Computed values

[r2SCAN+rVV10] 6R-TaSe2, initial structure: R3m, variant 2: density of states within about 0.2 eV of the Fermi level = 0.568 states/eV per atom